Simulation summary

* CaNb2O6(010) [C2/m, #12], top layer CaNb2O6, then CaNb2O6, from the bulk band edges: DFT-r2SCAN ionization potential 7.14 eV
* BaSr3Ti4O12 [I4mm], (110) surface, ending in half a plane of O over Sr2Ti2O2, from the bulk band edges: DFT-HSE06 ionization potential 7.09 eV
* Ca3TeO6 [P21/c], (010) surface, ending in O over O and CaO, from the bulk band edges: DFT-r2SCAN ionization potential 6.95 eV
* KGeON(010) [Pca21, #29], top layer K, then O, from the bulk band edges: DFT-r2SCAN ionization potential 3.14 eV
* SrZnCr(PO4)2(001) [P-1, #2], top layer Sr, then O, from the bulk band edges: DFT-HSE06 ionization potential 4.06 eV
* MgGa2GeN4(110) [I-42m, #121], top layer N, then 2 Ga, from the bulk band edges: DFT-r2SCAN ionization potential 6.49 eV
* Hf2NiRuSb2(101) [I-42d, #122], top layer HfSb, then Ru, HfSb and Ru, from the bulk band edges: DFT-r2SCAN ionization potential 4.24 eV
* Ag2ZnSiTe4(112) [I-4, #82], top layer Te, then Ag2ZnSi, from the bulk band edges: r2SCAN+rVV10 ionization potential 5.94 eV
* thortveitite-type Mn2As2O7(110), top layer 2 O, then Mn, from the bulk band edges: DFT-HSE06 ionization potential 7.00 eV
* La3NiInS7(10-10) [P63, #173], top layer S, then S and La, from the bulk band edges: DFT-HSE06 ionization potential 6.22 eV
* perovskite NaMgF3(010) [Pnma, #62], top layer F, then Mg, from the bulk band edges: DFT-HSE06 ionization potential 9.72 eV
* ordered Ge0.4375Si0.5625(001) [Pm, #6], top layer 4 Ge, then 4 Si, from the bulk band edges: DFT-r2SCAN ionization potential 4.95 eV